According to rev-vdW-DF2, an ordered monolayer of the thiol C6HF5S (R-SH → RS* + H*, R = pentafluorophenyl, H* on a surface anion) on clean monoclinic HfO<sub>2</sub>(-111) (surface density 2.29 molecules per nm², 1 in each cell) (remark: this kind of calculation missed its lab check; such tilts were far too large) has a chain tilt with respect to the substrate normal of 52 °. According to rev-vdW-DF2, an ordered monolayer of the phosphonic acid C8H19O3P (R-PO(OH)2 → RPO3H* + ½ H2, R = octyl) on bare Cu(111) surface (surface density 3.64 molecules per nm², 1 in each cell) (remark: this kind of calculation missed its lab check; such tilts were far too large) has a chain tilt with respect to the substrate normal of 53 °. At the rev-vdW-DF2 level, an ordered monolayer of the sulfonic acid C18H38O3S (R-SO3H → RSO3* + ½ H2, R = octadecyl) on bare Co(0001) surface (surface density 3.17 molecules per nm², 1 in each cell) (remark: this kind of calculation missed its lab check; such tilts were far too large) shows a chain tilt with respect to the substrate normal of 55 °. According to rev-vdW-DF2, an ordered monolayer of the thiol C12H26S (R-SH → RS* + ½ H2, R = dodecyl) on bare W(110) (4.72 molecules per nm², 1 per cell) (remark: this kind of calculation missed its lab check; such tilts were far too large) has a chain tilt with respect to the substrate normal of 34 °. According to rev-vdW-DF2, an ordered monolayer of the sulfonic acid C18H38O3S (R-SO3H → RSO3* + H*, R = octadecyl, H* on a surface anion) on adsorbate-free anatase TiO<sub>2</sub>(101) (surface density 2.58 molecules per nm², 1 in each cell) (remark: this kind of calculation missed its lab check; such tilts were far too large) has a chain tilt with respect to the substrate normal of 63 °. At the rev-vdW-DF2 level, an ordered monolayer of the thiol C10H5F17S (R-SH → RS* + ½ H2, R = 1H,1H,2H,2H-perfluorodecyl) on bare Au(111) surface (surface density 2.29 molecules per nm², 1 in each cell) (remark: this kind of calculation missed its lab check; without the metal adatoms that real thiolates bind; such tilts were far too large; without the herringbone reconstruction) shows a chain tilt with respect to the substrate normal of 58 °. According to rev-vdW-DF2, an ordered monolayer of the phosphonic acid C11H25O4P (R-PO(OH)2 → RPO3H* + H*, R = 11-hydroxyundecyl, H* on a surface anion) on clean (111) facet of Cu<sub>2</sub>O (surface density 3.23 molecules per nm², 1 in each cell) (remark: this kind of calculation missed its lab check; such tilts were far too large; a non-stoichiometric surface may be more stable; includes a rearrangement of the surface) has a chain tilt with respect to the substrate normal of 52 °. At the rev-vdW-DF2 level, an ordered monolayer of the sulfonic acid C4H10O3S (R-SO3H → RSO3* + H*, R = butyl, H* on a surface anion) on bare α-Al2O3(0001) (2.56 molecules per nm², 1 per cell) (remark: this kind of calculation missed its lab check; such tilts were far too large) shows a chain tilt with respect to the substrate normal of 105 °. According to rev-vdW-DF2, an ordered monolayer of the phosphonic acid C18H39O3P (R-PO(OH)2 → RPO3* + H2, R = octadecyl) on clean (100) facet of TiN (surface density 3.74 molecules per nm², 1 in each cell) (remark: this kind of calculation missed its lab check; such tilts were far too large) has a chain tilt with respect to the substrate normal of 48 °. At the rev-vdW-DF2 level, an ordered monolayer of the thiol C10H5F17S (R-SH → RS* + ½ H2, R = 1H,1H,2H,2H-perfluorodecyl) on bare Ag(111) surface (surface density 2.78 molecules per nm², 1 in each cell) (remark: this kind of calculation missed its lab check; without the metal adatoms that real thiolates bind; such tilts were far too large) shows a chain tilt with respect to the substrate normal of 50 °. According to rev-vdW-DF2, an ordered monolayer of the phosphonic acid C6H6F9O3P (R-PO(OH)2 → RPO3H* + ½ H2, R = 1H,1H,2H,2H-perfluorohexyl) on bare Mo(110) surface (surface density 2.38 molecules per nm², 1 in each cell) (remark: this kind of calculation missed its lab check; such tilts were far too large) has a chain tilt with respect to the substrate normal of 65 °. At the rev-vdW-DF2 level, an ordered monolayer of the phosphonic acid C8H19O3P (R-PO(OH)2 → RPO3* + H2, R = octyl) on bare Ru(0001) surface (surface density 3.17 molecules per nm², 1 in each cell) (remark: this kind of calculation missed its lab check; such tilts were far too large) shows a chain tilt with respect to the substrate normal of 51 °.